Compound, Symmetry, System, Theory, Remark, Result
O4Sn3, P21/c, -, r²SCAN+D3(BJ), -, volume 16.2 Å³ per atom
Ir4Al2InSn3, Pm, -, PET-OMat-S (machine-learned potential), -, energy of formation -0.36 eV per atom
In3Pt2, P-3m1, "substitutional arsenic on the platinum site (As_{Pt}), substitution level 1/12", PBEsol, -, density of states within about 0.4 eV of the Fermi level 0.277 states/eV per atom
Ba2Rh, P-3m1, "neutral hydrogen interstitial defect (H_{i}), Rh-rich environment, 36 atoms per supercell", r²SCAN+SOC, doubtful: it includes the strain energy of another functional's geometry, defect formation energy -0.83 eV
ordered Zn0.75Cd0.25Se2, R-3, -, PBEsol, doubtful, static permittivity 23.3
MgCdTe2, Pmc21, "(110) surface, 15.8 Å film", HSE06, -, mean distance to the nearest neighbour 2.770 Å; distance between the film's outermost nuclei 13.79 Å; shortest distance between two atoms 2.673 Å
As2Se3, P-3m1, "2D sheet, 3-layer slab", PBEsol+D3(BJ), -, electron affinity 4.48 eV
ordered PbSe0.5Te0.5, Pmm2, "substitutional phosphorus on the selenium site (P_{Se}), substitution level 1/8", r2SCAN, -, substitution energy 2.14 eV
AuBi2In6(1 0 0), P2/m, 13.4 Å thick, WC, -, work function 4.07 eV
Cd3K2P4Sn, Cm, -, r2SCAN, -, lattice constant a 17.77 Å; lattice constant b 4.313 Å; lattice constant c 7.498 Å; density 4.194 g/cm³; mean distance to the nearest neighbour 2.699 Å; β of the conventional cell 114.9 °
KBaSb, P63/mmc, "(11-20) surface, 8.9 Å film", AM05, -, ionization potential 2.17 eV
Ag7Pt3, Pmm2, -, PET-OMAD-S (machine-learned potential), -, energy of formation 0.03 eV per atom
In3Sc2Sr(1 0 1), P4/mmm, 6.9 Å thick, r2SCAN, -, surface energy 0.98 J/m²
Ca2MnO4, Pbam, -, PBEsol+DMFT, -, calculated band gap 2.25 eV
Co3GeScU, P63mc, -, SevenNet-0 (machine-learned potential), -, volume 14.6 Å³ per atom
Ta3Te2, I4/mmm, -, r²SCAN+D3(BJ), -, energy of formation -0.28 eV per atom
RuTa3W2, P4/mmm, "substitutional iron on the tungsten site (Fe_{W}), substitution level 1/8", optB88-vdW, -, density of states within about 0.4 eV of the Fermi level 0.589 states/eV per atom; spin polarisation near the Fermi level 4.81 %; net spin moment of the cell 0.382 μB; largest spin moment on one atom 0.616 μB
Cu4Ge3InSr2, P-4m2, "neutral germanium vacancy defect (v_{Ge}) (4-fold site), cell size N_atoms = 30", r2SCAN, -, density of states within about 0.4 eV of the Fermi level 0.444 states/eV per atom
Y3Ru2Ni, P4/mmm, -, r2SCAN, -, volume 19.4 Å³ per atom
Pd2Si2Y, I4/mmm, "substitutional platinum on the palladium site (Pt_{Pd}), 10% Pt-doped", TASK, -, density of states within about 0.4 eV of the Fermi level 0.414 states/eV per atom
Cd2Mg2S3Se, Cmmm, "neutral cadmium vacancy defect (v_{Cd}), cell size N_atoms = 32", r²SCAN+D4, -, calculated widest gap near the Fermi level 1.194 eV; calculated gap between filled and empty levels 0.000 eV
LaRhSn, P31m, "substitutional gallium on the tin site (Ga_{Sn}), substitution level 1/9", SevenNet-l3i5 (machine-learned potential), -, substitution energy 0.25 eV
As2Ga5P2Sb, C2, "substitutional selenium on the arsenic site (Se_{As}), substitution level 1/6", r2SCAN, -, lattice constant a 12.65 Å; lattice constant b 5.683 Å; lattice constant c 9.022 Å; mean distance from the doped site to its 4 nearest neighbours 2.571 Å; change in volume per atom 1.277 %
HfP2Sc(10-10), R-3m, 5.3 Å thick, r²SCAN+SOC, -, density of states within about 0.2 eV of the Fermi level 0.671 states/eV per atom